First-principles data

According to HISS, Zn_Si near the a-SiO$_2$/a-InGaZnO$_4$ interface (layer: amorphous SiO$_2$, distance from interface 2: 2.1 Å, bonded atoms: 4 O) (remark: one site in one model; includes a wider rearrangement of the stack; involves a charge at which the stack's own anions bond to each other; not converged with the cell's size; the same calculation in HSE06 missed its lab check) has a thermodynamic charge-state transition energy (0/-2) measured from the valence band top of amorphous InGaZnO$_4$ of 2.37 eV.